DFT results

orthorhombic InAuPd5Sb (Amm2) by DFT-LDA (remark: doubtful: it includes the strain energy of another functional's geometry) → energy relative to the composition-weighted average of Pd6InSb and Au6InSb in their P-6m2 forms -15.88 meV atom⁻¹